Computed values

According to harmonic transition-state theory on rev-vdW-DF2, loss of one H atom from adsorbed CH3C(CH)CH2 to the surface, forming CH3C(CH)CH* and H*, on Si-terminated Mo3Si(110) (remark: this method missed its lab check on barriers) has a log10 of the forward rate constant in s⁻¹ (200 °C) of 8.9, a log10 of the forward rate constant in s⁻¹ (300 °C) of 9.7, a log10 of the forward rate constant in s⁻¹ (400 °C) of 10.4 and a log10 of the backward rate constant in s⁻¹ (300 °C, per site at unit coverages) of 8.6. At the HSE06 level, antimony-site tellurium (Te_{Sb}) in zinc-blende GaSb (F-43m) (with the pure elements as reservoirs) (remark: an unsure finite-size correction; not checked against measurements) shows a formation energy with Fermi level in mid gap of 0.07 eV, a most stable charge with Fermi level in mid gap of 1 e and a formation energy with Fermi level at valence band top (charge +1) of -0.37 eV.